{"compound": "monoclinic Hf₂Se₈SnZr", "space_group": "C2/m, #12", "method": "rVV10", "V/N [Å³ per atom]": 26.4}
{"compound": "ZrTi4NbN6", "space_group": "P3m1", "method": "GGA-PBEsol", "bulk modulus B_0 [GPa]": 297}
{"compound": "tetragonal HfNbRuZn", "space_group": "I4/mmm, #139", "method": "OFR2", "calculated band gap [eV]": 0.00}
{"compound": "orthorhombic Mg₃Se₄Zn", "space_group": "Amm2, #38", "system": "(010) in-plane biaxial strain of +1%", "method": "GGA-PBEsol", "E(ε) − E(0) [meV per atom]": 1.185, "mean in-plane normal stress in the tension-positive convention [GPa]": 0.719}